ordered Mg₀.₅Zn₀.₅O [P4/mmm], ε_biax = -3% in the (001) plane; DFT (PBEsol); strain normal to the (001) plane 2.869 %
Fe2IrPd [P4/mmm], -0.8% biaxial strain in the (001) plane; DFT (PBE); strain normal to the (001) plane 0.868 %
Al4AsSb3 [I-42m], +1.2% biaxial strain in the (001) plane; DFT (PBEsol); strain normal to the (001) plane -1.234 %
ordered K₀.₅Na₁.₅Ga₃ [I4mm], ε_biax = +3% in the (001) plane; DFT-LDA; strain normal to the (001) plane -1.007 %
potassium lanthanum zirconium oxide (KLaZr₂O₆) [I-42m], ε_biax = -1.2% in the (001) plane; r2SCAN meta-GGA; strain normal to the (001) plane 0.831 %
ordered Ta₀.₅Nb₀.₅Ru [P4/mmm], ε_biax = +0.75% in the (001) plane; DFT (PBEsol); strain normal to the (001) plane -0.925 %
LaPd2As2 [I4/mmm], +2% biaxial strain in the (001) plane; DFT-LDA; strain normal to the (001) plane -2.372 %
copper cadmium tin oxide (Cu₂CdSnO₄) [C2/m], ε_biax = -2% in the (001) plane; DFT (PBEsol); strain normal to the (001) plane 2.229 %